Q: What does DFT (r2SCAN) give for ZrCo$_{4}$Al (F-43m) (spin-unpolarized)?
A: The bulk modulus is 211 GPa.

Q: What does a learned potential, harmonic, on a structure that the potential relaxed and DFT didn't give for Ba$_{5}$SbI$_{4}$ (I4/m)?
A: The lowest optical phonon at Γ (negative if imaginary) by a learned potential is 27 cm⁻¹, the highest phonon at Γ without the LO shift by a learned potential is 130 cm⁻¹, the lowest phonon among the waves that double the cell (negative if imaginary) by a learned potential is 10 cm⁻¹, the most imaginary phonon (negative, or 0 if there is none) by a learned potential is 0 cm⁻¹, the top of the phonon spectrum by a learned potential is 130 cm⁻¹ and the mean phonon frequency by a learned potential is 78 cm⁻¹.

Task: estimate the r2SCAN+U result for La$_{4}$MgMo$_{2}$O$_{12}$ (P-1).
Answer: shear modulus 73 GPa and Young's modulus 186 GPa

Q: What does Boltzmann equation in r2SCAN+U+rVV10 give for TiSn2O6 (P42/mnm)?
A: The share of the lattice thermal conductivity that is tunnelling between modes at 300 K by the Boltzmann equation in r2SCAN+U is 2.44 %, the lattice thermal conductivity in its worst direction at 300 K by the Boltzmann equation in r2SCAN+U is 20.81 W/(m K), the ratio of the best direction's lattice thermal conductivity to the worst's at 300 K by the Boltzmann equation in r2SCAN+U is 1.20, the mean width of the phonons, as a share of their frequency, at 300 K by the Boltzmann equation in r2SCAN+U is 1.24 % and the mean lattice thermal conductivity in r2SCAN+U with dispersion forces at 300 K is 22.2 W/(m K).

Task: estimate the hybrid DFT (HSE06) result for Cd$_{3}$BeTe$_{4}$ (I-42m).
Answer: net magnetic moment 0.00 μB/atom

Task: estimate the HSE06+D3 result for InGeTe$_{3}$ (P-31m).
Answer: mean lattice thermal conductivity with one isotope of each element at 300 K by the Boltzmann equation in HSE06 1.66 W/(m K)

Task: estimate the HSE06 with spin-orbit coupling where it matters, at 300 K result for MgZn$_{3}$O$_{4}$ (Cm).
Answer: density-of-states mass of the holes in HSE06 2.72 mₑ and density-of-states mass of the electrons in HSE06 0.28 mₑ

Task: estimate the DFT (r2SCAN) result for Sc5Sb4Te (Immm).
Answer: formation energy -1.18 eV/atom

Q: What does DFT (r2SCAN) give for the (310) surface of Nd5GeSe4 (I4/m)?
A: The surface energy is 0.63 J/m2.

Q: What does hybrid DFT (HSE06) give for MgCdTe$_{2}$ (P-4m2)?
A: The volume is 34.6 Å³/atom.

Q: What does QSGW give for orthorhombic CaHfO3 (Pnma)?
A: The least direct gap by QSGW is 8.29 eV.

Q: What does hybrid DFT (HSE06) give for Tl2SrO4 (Pnma)?
A: The calculated band gap is 1.24 eV.